Simulation summary

zinc-blende GaSb (#216), Cl-for-Sb substitution (Cl_Sb) by HSE06 (remark: a charge may not be stable; a further charge may be stable) => lowest stable net charge -2 e